First-principles data

formula  space group  case  functional  remark  result
α-quartz SiO₂  -  selenium substitutional on oxygen (SeO), net spin 1 μB at charge -1 and 0 μB at charge -2, in a metastable form at charge -2  r²SCAN  one charge is never the lowest (negative U); it has rearranged away from the named sites; one vibration describes it poorly; one charge would lose its carrier to a band; from an extrapolated curve; such barriers missed their lab check, and real ones can be far lower  ΔEb for e⁻ capture (Marcus), initial charge state -1 0.65 eV
beta-Si3N4  P63/m  P on Si's site next to interstitial H, net spin 0 μB at charge +2 and 1 μB at charge +1, in a metastable form at charge +1  HISS  one charge is never the lowest (negative U); the pair isn't bound at some charges; such barriers missed their lab check, and real ones can be far lower  ΔEb for e⁻ capture (Marcus), initial charge state +2 0.01 eV; classical h⁺ capture barrier (CCD curve crossing, q_initial = +1) 1.09 eV; Marcus activation energy for hole capture by the defect in charge state +1 1.60 eV
bixbyite In₂O₃  -  sulfur substitutional on oxygen (SO), net spin 0 μB at charge +6 and 1 μB at charge +5  HISS  it has rearranged away from the named sites; the same atoms are lower as another defect; one charge is never the lowest (negative U); an unsure charge correction; one vibration describes it poorly; the host also self-traps holes; from an extrapolated curve; such barriers missed their lab check, and real ones can be far lower  Marcus activation energy for hole capture by the defect in charge state +5 0.10 eV
α-Al2O3  R-3c  Cr on Al's site, net spin 3 μB at charge 0 and 4 μB at charge -1  r²SCAN  such barriers missed their lab check, and real ones can be far lower  ΔEb for e⁻ capture (Marcus), initial charge state 0 0.00 eV
monoclinic HfO2  P21/c  Te on O's site, on the O site with 3 Hf neighbours at a mean 2.08 Å, net spin 0 μB at charge +2 and 1 μB at charge +1  HISS  it has rearranged away from the named sites; one charge is never the lowest (negative U); such barriers missed their lab check, and real ones can be far lower  ΔEb for e⁻ capture (Marcus), initial charge state +2 0.14 eV
zinc-blende SiGe  F-43m  Y on Si's site, an ordered alloy, net spin 0 μB at charge +1 and 1 μB at charge 0  HSE06  other motions may carry the capture; one vibration describes it poorly; such barriers missed their lab check, and real ones can be far lower  ΔEb for e⁻ capture (Marcus), initial charge state +1 0.46 eV
ZrHfO₄  Pc  tungsten substitutional on hafnium (WHf), net spin 1 μB at charge -5 and 0 μB at charge -6  r²SCAN  one charge is never the lowest (negative U); the same atoms are lower as another defect; an unsure charge correction; one charge would lose its carrier to a band; the carrier changes its orbital on the way; the host also self-traps holes; from an extrapolated curve; such barriers missed their lab check, and real ones can be far lower  Marcus activation energy for hole capture by the defect in charge state -6 2.38 eV
wurtzite GaN  P6₃mc  vacancy on the gallium sublattice paired with a tin substitutional on gallium (VGa–SnGa), net spin 3 μB at charge +1 and 2 μB at charge 0  DD-r2SCAN  the spin is unsure; such barriers missed their lab check, and real ones can be far lower  ΔEb for e⁻ capture (Marcus), initial charge state +1 1.37 eV; Marcus activation energy for hole capture by the defect in charge state 0 0.12 eV
diamond cubic Si  Fd3̄m  niobium in an interstitial position (Nbᵢ), net spin 2 μB at charge +1 and 1 μB at charge 0  HSE06  the carrier changes its orbital on the way; such barriers missed their lab check, and real ones can be far lower  ΔEb for e⁻ capture (Marcus), initial charge state +1 0.69 eV; Marcus activation energy for hole capture by the defect in charge state 0 0.81 eV
diamond-cubic Ge  Fd3̄m  substitutional silver (AgGe), net spin 0 μB at charge +1 and 1 μB at charge 0  r²SCAN  the spin is unsure; the carrier changes its orbital on the way; depends on the cell's size; such barriers missed their lab check, and real ones can be far lower  ΔEb for e⁻ capture (Marcus), initial charge state +1 1.52 eV; Marcus activation energy for hole capture by the defect in charge state 0 0.00 eV
ZnGaInO₄  P2/m  nitrogen in an interstitial position (Nᵢ), with its cations ordered, net spin 0 μB at charge +3 and 1 μB at charge +2  r²SCAN  a lower electronic state was found; an unsure charge correction; such barriers missed their lab check, and real ones can be far lower  ΔEb for e⁻ capture (Marcus), initial charge state +3 0.09 eV; classical h⁺ capture barrier (CCD curve crossing, q_initial = +2) 0.29 eV; Marcus activation energy for hole capture by the defect in charge state +2 0.27 eV
monoclinic ZrO₂  P2₁/c  sulfur substitutional on oxygen (SO), on the O site with 3 Zr neighbours at a mean 2.09 Å, net spin 0 μB at charge +6 and 1 μB at charge +5, in a metastable form at charge +6  DD-r2SCAN  it has rearranged away from the named sites; one charge is never the lowest (negative U); an unsure charge correction; other motions may carry the capture; the carrier moves to other atoms on the way, and a lower barrier may exist; one vibration describes it poorly; such barriers missed their lab check, and real ones can be far lower  ΔEb for e⁻ capture (Marcus), initial charge state +6 0.06 eV
wurtzite AlN  P6₃mc  germanium substitutional on nitrogen (GeN), net spin 0 μB at charge +5 and 1 μB at charge +4  DD-r2SCAN  one charge is never the lowest (negative U); an unsure charge correction; the carrier changes its orbital on the way; one vibration describes it poorly; such barriers missed their lab check, and real ones can be far lower  ΔEb for e⁻ capture (Marcus), initial charge state +5 1.32 eV; classical h⁺ capture barrier (CCD curve crossing, q_initial = +4) 0.00 eV; Marcus activation energy for hole capture by the defect in charge state +4 0.00 eV
rutile TiO₂  -  silver substitutional on titanium (AgTi), net spin 1 μB at charge 0 and 0 μB at charge -1, in a metastable form at charge 0  DD-r2SCAN  the spin is unsure; depends on the cell's size; such barriers missed their lab check, and real ones can be far lower  ΔEb for e⁻ capture (Marcus), initial charge state 0 1.02 eV
4H-SiC  -  vacancy on the carbon sublattice paired with a chlorine substitutional on carbon (VC–ClC), on the quasi-cubic site of C and the quasi-cubic site of C, net spin 0 μB at charge +3 and 1 μB at charge +2, in a metastable form at charge +3  r²SCAN  such barriers missed their lab check, and real ones can be far lower  ΔEb for e⁻ capture (Marcus), initial charge state +3 1.00 eV; classical h⁺ capture barrier (CCD curve crossing, q_initial = +2) 0.00 eV; Marcus activation energy for hole capture by the defect in charge state +2 0.00 eV